With optB88-vdW//rev-vdW-DF2, we obtain for the reaction Ru(C2H5)Cp(CO)2* → Ru(C2H5)(CO)2* + (Cp)* on Ru(0001) precovered with 1.9 (Cp) per nm² (A = 1.59 nm²) (remark: the same calculation in rev-vdW-DF2 missed its lab check on clean surfaces' barriers; DFT didn't follow the whole path) an intrinsic activation energy of the surface step, from the adsorbed reactant of 0.97 eV and an apparent activation barrier, referenced to the gas-phase reactant of -1.74 eV. With PBEsol, we obtain for C diffusion along the coincidence interface of Rh(111) with bcc Ta(110) (6:5 interface supercell, azimuthal rotation 19.5°, misfit strain of -0.4% and -2.4% taken up by Ta) (remark: the same calculation in r2SCAN missed its lab check; an idealized interface; metastable, as the host can rebuild around the defect) an E(substitutional C) − E(most stable C state there) of 1.90 eV. Calculations on Ga on Mg's site next to Sc on Mg's site in MgO (Fm-3m) (charge +1, spin 1/2, about C2v symmetry, nucleus: Mg with 6 O at 2.02 to 2.15 Å, 4.38 Å from the atom with the most spin, mean of 2 alike) with DD-PBE0 on HSE06 geometries (remark: this charge is never the stable one) yield a ²⁵Mg quadrupolar coupling constant C_Q of -5.70 MHz and a spin density integrated over the atom's Voronoi cell of 0.009 electrons. Calculations on aluminum-site zinc paired with aluminum-site magnesium (Zn_Al–Mg_Al) in AlN (charge 0, spin 1, about Cs symmetry, nucleus: Mg with 4 N at 2.00 to 2.06 Å, part of the defect, 2.06 Å from the atom with the most spin) with HSE06 yield a ²⁵Mg quadrupolar coupling constant C_Q of 8.36 MHz, an electric field gradient asymmetry parameter of 0.64, a spin density integrated over the atom's Voronoi cell of 0.006 electrons, a s-projected spin magnetization within the atom's PAW sphere of -0.002 electrons, a p-orbital spin population in the atom's PAW sphere of 0.002 electrons and an atomic d spin population ρ_d (PAW sphere) of 0.003 electrons.